Calculated properties

formula	symmetry	case	method	density of states within about 0.2 eV of the Fermi level [states/eV per atom]
Li5InP	P4/mmm	on the lattice of Pd5InP	DFT (PBEsol)	0.465